DFT results

* 4H-SiC (P6_3mc), beryllium substituting for silicon paired with nitrogen substituting for carbon (BeSi–NC), 4H polytype, charge 0, spin 1/2, on the hexagonal site of C and the hexagonal site of Si, about Cs symmetry, nucleus: C with 3 Si at 1.86 Å, with the most spin: HSE06 hybrid DFT A_iso(¹³C) 62.3 MHz, b(¹³C) (where A∥ = a + 2b) 47.9 MHz, net unpaired spin inside the atomic Voronoi polyhedron 0.519 electrons, atomic s spin population ρs (PAW sphere) 0.018 electrons, local p-channel spin population (PAW-sphere projection) 0.271 electrons
* diamond (C), substitutional sodium atom (NaC), charge -1, spin 1, about C2v symmetry, nucleus: C with 3 C at 1.47 to 1.48 Å and 1 Na at 1.87 Å, with the most spin, mean of 2 alike: DD-PBE0 on HSE06 geometries A_iso(¹³C) 39.1 MHz, b(¹³C) (where A∥ = a + 2b) 35.4 MHz, net unpaired spin inside the atomic Voronoi polyhedron 0.559 electrons